First-principles data

* K atom inserted into amorphous Ru37Ta37N26, relaxed from the largest voids, mean over sites: DFT (r2SCAN) (remark: a learned potential made the glass) K Bader charge at the local minimum 0.65 e, Bader volume of K at its equilibrium site 14.0 Å^3, magnetic moment of K at rest (not at a saddle point) 0 μB, nearest-neighbour distance from K at its equilibrium position 2.47 Å